Calculations on a Zn atom (bonded to 4 O; 3.14 Å from the defect) at interstitial H (charge +1; as a hydroxyl; nearest metals Zn at 2.3 Å, Zn at 2.4 Å, Zn at 2.4 Å, Ga at 2.6 Å and Zn at 3.1 Å) in a-Ga-Zn-O (cation ratio Ga:Zn = 1:5) with r²SCAN (remark: not checked against measurements; a learned potential made the glass; includes a lasting rearrangement of the glass; without the cell's charged background, about 0.2 eV higher per unit of positive charge; with the core hole its sign may differ) yield an initial-state chemical shift of the Zn 1s binding energy from its mean in the defect-free film of 0.49 eV and a Zn 1s binding energy shift in the initial-state approximation, relative to the same atom without the defect of 0.13 eV.
With RPBE//rev-vdW-DF2, we obtain for the reaction SiHCl3* → SiHCl2* + Cl* on Ni/Si-terminated NiSi(111) precovered with 1.7 CH2CHCH2 per nm² (1.16 nm² cell) (remark: the saddle is mainly another motion than the bond's breaking; the reactant is unbound in this method, so this means little) an energy barrier for the surface reaction from the adsorbed initial state of 0.63 eV.
Calculations on a single Cu adatom on monolayer h-BN under 3% of biaxial tension with r²SCAN+rVV10 yield a nearest-neighbor B distance at the saddle point of the minimum-barrier hop of 2.20 angstrom, an elevation above the unadsorbed surface's outermost atom at the activated state of the easiest hop of 2.16 angstrom, an atoms-in-molecules (AIM) charge at the saddle point of the minimum-barrier hop of 0.04 e and a magnitude of the adatom's Hirshfeld spin moment at the transition state of the lowest-barrier hop of 0.78 μ_B.
Calculations on an O atom (bonded to 2 Ga and 1 Zn; 3.85 Å from the defect) at two interstitial H from a split H2 (charge 0; as one H on metal and a hydroxyl; the metals nearest to either H are Ga at 1.6 Å, Ga at 2.4 Å, Ga at 2.5 Å, Zn at 2.8 Å and Ga at 3.0 Å) in a-Ga-Zn-O (cation ratio Ga:Zn = 5:1) with r²SCAN (remark: such values missed their lab check; a learned potential made the glass) yield a C_Q(¹⁷O) of 5.59 MHz and a η (EFG) of 0.40.
Calculations on a single In adatom on bare GaN(10-10) with transition-state theory on PBEsol (remark: the same calculation in r2SCAN+rVV10 missed its lab check on barriers; the prefactor is assumed, and may be tenfold off) yield a single-path hopping rate in the most favourable direction at 25 °C of 2.1e+09 s⁻¹, a single-path hopping rate in the most favourable direction at 100 °C of 1.3e+10 s⁻¹, a single-path hopping rate in the most favourable direction at 250 °C of 1.2e+11 s⁻¹ and a single-path hopping rate in the most favourable direction at 400 °C of 4.1e+11 s⁻¹.
Calculations on an O atom (neighbours Zn at 1.94 Å (which has 4 O), Zn at 1.94 Å (4 O), Zn at 1.98 Å (4 O), Zn at 2.05 Å (4 O)) in amorphous InGaZnO4 with a low mass density of 4.75 g cm⁻³ (non-defective cell, melt-quench realization 4, spectrum broadened by 1 eV, photon energies calibrated using the experimental ZnO peak) with LAK with a full core hole on r²SCAN geometries (remark: such values missed their lab check; a learned potential made the glass) yield an O K-edge absorption onset at a cross section of 0.25 Mb of 531.77 eV, a centre of gravity of the oxygen K-edge X-ray absorption spectrum over 528–548 eV of 538.77 eV, a 1st peak energy in O K-XANES (of 3 peaks) of 534.1 eV, a photon energy of O K-edge absorption peak 2 of 3 of 536.2 eV and an E_peak (O K-edge absorption, peak 3 of 3) of 545.1 eV.
Calculations on gallium and gadolinium co-doped zinc blende AlN, 8.33 at.% Ga and 8.33 at.% Gd on the cation sublattice (0 GPa, Al40Ga4Gd4N48 quasirandom supercell, single configuration) with r²SCAN (remark: the same calculation in HSE06 missed its lab check; 4f levels left out) yield a computed band-gap energy (counting any defect levels) of 3.58 eV.
With HSE06, we obtain for a F–La defect pair (F(O)–La(Zr)) in ZrSiO4 [I4_1/amd] (charge -1, spin 1/2, about Cs symmetry, nucleus: O with 1 Si at 1.60 Å and 2 Zr at 2.14 to 2.21 Å, 2.14 Å from the atom with the most spin) (remark: this charge is never the stable one; the sign means little, as η is near 1) a CQ(¹⁷O) of -2.76 MHz and a quadrupole asymmetry parameter of 0.97.
With HSE06, we obtain for V(O)-mediated Cl(O) diffusion in HfSiO4 [I4_1/amd] (path: the lowest for long-range travel, charge +1) (remark: not checked against measurements) a diffusion energy barrier of 4.35 eV, an activation volume for migration (positive when the barrier increases with pressure) of 0.2 Å3, a strain derivative of the migration barrier for biaxial strain in the (001) plane (tensile positive) of -54 meV/%, a (∂Em/∂ε)_min over orientations, uniaxial stress along [100], tension positive of -149 meV/% and a largest (most positive) strain coefficient of the migration energy among orientations, under uniaxial tension along [100] of 97 meV/%.
With RPBE//rev-vdW-DF2, we obtain for the dissociation of adsorbed WOCl4 into adsorbed WOCl3 and Cl on O-covered, Si-terminated tetragonal WSi2(112) (12.1 O nm⁻²) (lateral cell area: 1.24 nm²) (remark: the barrier may be far too high, as the path may not begin at the reactant's lowest pose; the surface itself rearranges; the layer rearranges into a higher form than its reference, and a lower one may exist; may include a further rebuilding of the surface; a lower path, on which other bonds change too, may exist) a transition-state energy referenced to the vapour-phase reactant of 2.28 eV.
Calculations on the band of the O-H stretch of OH bonded to Hf (the highest in wavenumber of 3 such; one mode per cell) at the reacting site before the step Hf-O-H* + ZnEt2 → Hf-O-ZnEt* + C2H6 (earlier: HfCl4 binds at O-H and loses Cl as HCl, then H2O replaces the grafted group's Cl with OH, releasing HCl (three times)) on α-cristobalite SiO2(101) surface with 4.9 single silanol groups per nm² (A_cell = 1.6 nm²) with PBEsol (remark: such values missed their lab check in r2SCAN+rVV10) yield a harmonic frequency of 3828 cm-1.
With LAK on r²SCAN geometries, we obtain for a Ga atom (neighbours O at 1.89, 1.90 and 1.92 Å; H at 1.54 Å; nearest metal Ga at 3.10 Å; 1.54 Å from the defect) at interstitial H (charge -1; as H on metal; nearest metals Ga at 1.5 Å, In at 2.5 Å, Ga at 2.8 Å, Ga at 2.9 Å and Ga at 3.2 Å) in a-In-Ga-O (cation ratio In:Ga = 1:5) (remark: such values missed their lab check; a learned potential made the glass; usually not the lowest form at this charge; the sign means little, as η is near 1) a ⁷¹Ga QCC (C_Q) of 35.2 MHz and a η (EFG) of 0.89.
Calculations on O on N's site with added H near the interface of Al2O3 on Al0.25Ga0.75N(0001) (3.6 Å from the Al2O3/Ga-face Al0.25Ga0.75N(0001) interface (interface 1), on the Al0.25Ga0.75N side) with HSE06 (remark: one site in one model; not checked against measurements) yield a passivation reaction energy relative to H2 molecules, with the Fermi level at Al0.25Ga0.75N midgap (negative if exothermic) of 1.30 eV.
Calculations on a freestanding (101)-oriented tetragonal Hf0.5Zr0.5O2 (P42/nmc) thin film with a thickness of 6 cation layers (indices on a 3.6×3.6×5.2 Å cell, alternating Hf and Zr planes, no adsorbates, 2 Ga substituting Hf plus 1 O vacancy per 45 Å² supercell, dopants in the mid-film layers) with one-shot HSE06 on r²SCAN+rVV10 orbitals and geometries (remark: not checked against measurements; the doped film is only metastable) yield a dopant solution energy per Ga atom, β-Ga2O3 consumed and monoclinic HfO2 released of 0.824 eV per Ga.
Calculations on Sc at the Hf position (Sc(Hf)) in ferroelectric orthorhombic HfO2 (charge +1, spin 1, about C1 symmetry, nucleus: Sc with 7 O at 2.08 to 2.28 Å, part of the defect, 2.15 Å from the atom with the most spin) with r²SCAN on HSE06 geometries (remark: transition-metal guests' couplings missed their lab check; a lower, rearranged state exists; the electron may be partly the host's own) yield an isotropic component of the ⁴⁵Sc hyperfine interaction of -13.3 MHz and a ⁴⁵Sc dipolar hyperfine coupling constant T (A∥ = a_iso + 2T) of 0.34 MHz.
Calculations on an O atom (neighbours Ga at 1.88 Å (which has 5 O), In at 2.03 Å (4 O), In at 2.28 Å (6 O), In at 2.31 Å (6 O); 3.87 Å from the defect) at an O vacancy (charge +2; the missing O was bonded to 2 In and 1 Ga; nearest metals Ga at 2.0 Å, In at 2.0 Å, In at 2.5 Å, In at 3.4 Å and In at 3.4 Å) in a-In-Ga-O (cation ratio In:Ga = 2:1) (broadening width 1 eV, energies corrected to reproduce the experimental peak in ZnO) with LAK with a full core hole on r²SCAN geometries (remark: such values missed their lab check; a learned potential made the glass) yield an O K-edge absorption onset at a cross section of 0.25 Mb of 531.52 eV, a centre of gravity of the oxygen K-edge X-ray absorption spectrum over 528–548 eV of 538.63 eV, a 1st peak energy in O K-XANES (of 4 peaks) of 534.2 eV, a photon energy of O K-edge absorption peak 2 of 4 of 535.6 eV, an E_peak (O K-edge absorption, peak 3 of 4) of 538.1 eV and an O K-edge XAS peak position (4th of 4 peaks) of 541.9 eV.
With ωB97M-V/C-PCM//B3LYP-D4, we obtain for the aqueous cleavage of the Si-O bond of Si(OSiH3)(OH)2-OSiH3 (a cluster model of SiO2) by H3PO4 (4 further explicit waters, etchant at 1 mol/L, associative path) (remark: this method missed its lab check; the change with temperature is unreliable) a log10 of the per-bond transition state theory rate in s⁻¹ at 80 °C in 1 M etchant of 0.2 and a log10 of the per-bond transition state theory rate in s⁻¹ at 160 °C in 1 M etchant of 0.3.
With B3LYP-D4/C-PCM, we obtain for the first transition structure for solution-phase hydrolysis by water of the Si–N linkage of Si(NH2)2(OH)–NHSiH3, a silicon nitride cluster model (2 further explicit waters, in pure water, associative path; at this point: Si-O forms and 2 H transfers) a Si–N_LG distance (LG: leaving group) of 1.739 angstrom, a modulus of the imaginary frequency ωi of 951 cm-1, a d(Si–O) of the forming bond of 1.998 angstrom and an attack angle relative to the bond to the leaving group of 87 degrees.
Calculations on the aqueous cleavage of the Ge-H bond of Ge(GeH3)3-H (a cluster model of germanium) by F⁻ with NH4⁺ (3 extra explicit H2O, [preassociated etchant] = 1 M, direct route, no adduct) with ωB97M-V/SMD//B3LYP-D4 (remark: this method missed its lab check) yield an electronic energy of the pre-reaction complex with respect to the separated reactants of -33.2 kJ mol⁻¹, an electronic energy of the transition state relative to the separated reactants (Ge-F forms, Ge-H breaks and H transfer) of 104.7 kJ/mol and an electronic energy of the product complex relative to the isolated reactants of 20.6 kJ mol⁻¹.
With HSE06, we obtain for a C–F defect pair (C(Al)–F(O)) in alpha-Al2O3 [R-3c] (charge +3, spin 1/2, about C1 symmetry, nucleus: F with 2 Al at 1.86 to 1.87 Å, part of the defect, 2.78 Å from the atom with the most spin) a Voronoi spin population of the atom of -0.001 electrons.
Calculations on an O vacancy near the SiO2/Al0.25Ga0.75N interface, polar faces of Al0.25Ga0.75N (3.0 Å into the amorphous SiO2 from interface 1, the metal face, (0001), of Al0.25Ga0.75N against SiO2, total charge +1, reaction: Si-H-Si → Si-Si + H on a nearby anion) with r²SCAN + harmonic transition-state theory (remark: one path at one site in one model; only H's modes are counted; no tunnelling; not checked against measurements) yield a forward H/D kinetic isotope effect at 125 °C of 2.1, a forward H/D kinetic isotope effect at 400 °C of 1.7, a H/D KIE for the reverse step at 125 °C of 4.3 and a H/D KIE for the reverse step at 400 °C of 2.5.
Calculations on a free-standing [110] nanowire (d = 1.07 nm) of ZrN [Fm-3m] (24 atoms per unit cell, composition Zr12N12) with RPBE on rescaled r²SCAN geometries yield a N(EF) of 0.353 states/(eV atom).
With PBEsol ΔSCF on r²SCAN geometries, we obtain for an added O atom (bonded to 5 Ti at 2.09 to 2.22 Å; 2.3 Å into the electrode from the electrode's outer plane) at interstitial O (2.3 Å into the electrode from the electrode's outer plane) in a stack of monoclinic HfO2(010) slab contacted on both sides by TiN(001) (remark: atoms' shifts narrowly missed their lab check; one small model of the interface; the stack has a lower, rebuilt form; includes a wider rearrangement of the stack; atoms move off their sites) an O 1s core-electron binding energy (CEBE) from the Fermi level, with one-line calibration to experiment of 531.05 eV.
With r²SCAN, we obtain for Ar interstitial at the 90° Shockley partial dislocation in Si [Fd-3m] (Burgers vector 1/6⟨112⟩, line along ⟨110⟩, glide plane (111), core structure: glide set, with the double-period reconstruction, one defect per 15.4 Å of line) (remark: this method missed its lab check) a defect–dislocation binding energy for q = 0, positive for attraction of 3.09 eV.